DFT results

r²SCAN+rVV10 predicts that Hf3Se2 in I4/mmm, no. 139 has a shear modulus of 51 GPa and a Young's modulus E of 124 GPa. r²SCAN+rVV10 gives AuIrTe4 in P2/m, no. 10 a shear modulus of 33 GPa and a Young's modulus E of 79 GPa.